Simulation summary

MgZn3Se4 (P-43m), Pd on Zn's site, an ordered alloy
functional: r2SCAN meta-GGA
minimum Pd–Se interatomic distance in charge state 0: 2.52 Å
off-center displacement of Pd (charge state 0): 0.15 Å
minimum Pd–Se interatomic distance in charge state -1: 2.51 Å
off-center displacement of Pd (charge state -1): 0.15 Å

MgZn7Se8 (F-43m), Pd on Zn's site, an ordered alloy, on the 4b site with 4 Se neighbours at a mean 2.47 Å
functional: HSE06 hybrid DFT
minimum Pd–Se interatomic distance in charge state +1: 2.49 Å
off-center displacement of Pd (charge state +1): 0.04 Å
minimum Pd–Se interatomic distance in charge state 0: 2.50 Å
off-center displacement of Pd (charge state 0): 0.09 Å
minimum Pd–Se interatomic distance in charge state -1: 2.49 Å
off-center displacement of Pd (charge state -1): 0.03 Å